DFT results

r2SCAN+D3(BJ) run on ordered W0.5Mo0.5S2 (Cm, monoclinic), niobium replacing molybdenum (Nb_Mo) (site 1 of 2), 1-in-6 replacement (remark: doubtful) finished: net spin moment of the cell = 0.120 μB, largest spin moment on one atom = 0.026 μB
LDA run on CsAu3S2 (P-3m1), neutral Cs vacancy, 36-atom cell, from the pure elements (remark: doubtful: it includes the strain energy of another functional's geometry) finished: formation energy = 3.74 eV
TM run on FePtPd2Ni4 (Pmmm, orthorhombic), gold replacing nickel (Au_Ni) (next to 4 Ni, 4 Pd and 4 Pt), 1-in-16 replacement finished: density of states within about 0.4 eV of the Fermi level = 1.021 states/eV per atom, spin polarisation near the Fermi level = -49.29 %, net spin moment of the cell = 26.33 μB, largest spin moment on one atom = 3.054 μB
r²SCAN run on cubic perovskite BaMoO3 (Pm-3m, cubic), tellurium replacing molybdenum (Te_Mo), dopant: Te, 12.5% (remark: doubtful: the cell's symmetry or starting geometry may have kept it from a lower structure) finished: lattice constant a = 4.074 Å, mean distance from the doped site to its 6 nearest neighbours = 2.097 Å, change in volume per atom = 2.623 %
HSE03 run on Mg2PbS3, film, in (11-20) orientation,, roughly 8 angstroms thick, using the ordered phase's crystallographic axes finished: electron affinity = 3.03 eV
HISS run on brownmillerite Sr2In2O5, aluminum replacing indium (Al_In) (6-fold site), 1-in-8 replacement finished: calculated widest gap near the Fermi level = 3.487 eV, calculated gap between filled and empty levels = 3.487 eV
HSE06 run on La4Sn3 (I-43d, cubic), neutral missing tin atom (v_Sn), 28-atom simulation cell finished: density of states within about 0.4 eV of the Fermi level = 0.671 states/eV per atom
r2SCAN+D3(BJ) run on Hf2SnS5Te (P3m1), neutral S vacancy (site 3 of 5), 36-atom cell finished: mean outward shift of the defect site's first shell of neighbours = 0.024 Å, largest shift of a host atom = 0.043 Å
PBEsol+SOC run on CaIrO3-type magnesium metasilicate, chromium replacing silicon (Cr_Si), 1-in-12 replacement finished: net spin moment of the cell = 2 μB, largest spin moment on one atom = 1.944 μB, largest orbital moment on one atom, in size = 0.016 μB
HSE03 run on IrRhPd(10-10) slab (P-3m1, trigonal), 4.7 Å thick finished: calculated band gap = 0.00 eV
r²SCAN run on Zr3Pt (Pm-3n, cubic) finished: density = 9.662 g/cm³, mean distance to the nearest neighbour = 2.801 Å, lattice constant a = 5.441 Å, mean distance from Zr to its 14 nearest neighbours = 3.162 Å
HSE06 run on LaAg2Al2 (Fmmm, orthorhombic) finished: calculated band gap = 0.00 eV
r²SCAN run on Sc4InSe6 (P2_1/m, monoclinic), lead replacing indium (Pb_In), 1-in-4 replacement finished: substitution energy = -0.09 eV
r²SCAN run on Zr6CuAs2, film, in (10-10) orientation,, thickness: approx. 13 Å, indexing: ordered cell, substitution: Ti for outermost Zr finished: magnetic moment = 0.28 μB per atom
r²SCAN run on La2Zr2O5Te2(101) slab (I4/mmm, tetragonal), 4.1 Å thick finished: ionization energy = 4.25 eV
vdW-DF2 run on CrRhPt14 (P4/mmm, tetragonal), nickel replacing platinum (Ni_Pt) (site 5 of 5), 1-in-28 replacement finished: density of states within about 0.4 eV of the Fermi level = 1.413 states/eV per atom, spin polarisation near the Fermi level = 5.22 %, largest spin moment on one atom = 2.273 μB
PBEsol run on TiV2 (Fd-3m, cubic), neutral missing vanadium atom (Va_V), Ti-rich limit, 24-atom supercell finished: formation energy = 0.94 eV
HSE06 run on CaCu6Al6 (C2/m, monoclinic), neutral missing aluminum atom (v_Al) (site 2 of 3), 26-atom supercell, elemental reference states (remark: doubtful: it includes the strain energy of another functional's geometry) finished: formation energy = 1.86 eV
TM run on Ta2Cr2O11 (R-3m), sheet, 1 layer finished: ionization energy = 8.35 eV
LDA run on CsCrTe2 (R3m, rhombohedral), neutral missing cesium atom (v_Cs), 28-atom simulation cell (remark: doubtful: the moment doesn't fit the electron count, so bands are partly filled on this k-mesh) finished: calculated widest gap near the Fermi level = 0.460 eV, calculated gap between filled and empty levels = 0.000 eV
PET-MAD-S 1.6 (machine-learned potential) run on Mg2HgZn2Se5 (I-4m2) finished: elastic constant C44 = 28.19 GPa, Poisson's ratio (Hill average) = 0.326, longitudinal speed of sound in a polycrystal = 3.969 km/s, transverse speed of sound in a polycrystal = 2.017 km/s, elastic Debye temperature = 228.7 K
PBEsol run on In8N3As5 (Pmm2, orthorhombic), neutral missing indium atom (v_In) (site 5 of 5), 32-atom supercell, elemental reference states finished: formation energy = 2.45 eV
PET-MAD-S 1.6 (machine-learned potential) run on Pb2HgO2Cl2 (C2/m), (110) surface, 7.3 Å film finished: surface energy = 0.32 J/m²
HSE06 run on D0c Pt3Al, nickel replacing platinum (Ni_Pt) (site 1 of 2), 1-in-24 replacement (remark: doubtful: it includes the strain energy of another functional's geometry) finished: substitution energy = 0.62 eV
HSE06 run on PdAgSn2 (P-3m1, trigonal) (remark: doubtful: it includes the strain energy of another functional's geometry) finished: formation energy = -0.28 eV per atom
rVV10 run on SiBiTe3 (R-3, rhombohedral) finished: formation energy = -0.16 eV per atom
r²SCAN run on CsAg3F6 (P1, triclinic), neutral silver self-interstitial (Ag_i), 30-atom supercell, elemental reference states (remark: doubtful: the cells may be in different spin or electronic states, so their differences needn't come from the stated change) finished: formation energy = -0.29 eV
vdW-DF2 run on Rh2ZnIn5 (P4_2/m, tetragonal) finished: density of states within about 0.4 eV of the Fermi level = 0.344 states/eV per atom
AM05 run on Ta2Co2Al(100) slab (P4/mbm, tetragonal), 13.6 Å thick finished: calculated band gap = 0.00 eV
r2SCAN+D3(BJ) run on VPd2Zn(110) slab (P4/mmm, tetragonal), 5.8 Å thick finished: calculated band gap = 0.00 eV
SevenNet-0 (machine-learned potential) run on YTeO (Cmce, orthorhombic) finished: bulk modulus = 86 GPa
PBEsol run on kotoite-type Co3B2O6, iron replacing cobalt (Fe_Co) (site 1 of 2), 1-in-12 replacement (remark: not the ground state) finished: net spin moment of the cell = 37 μB, largest spin moment on one atom = 3.627 μB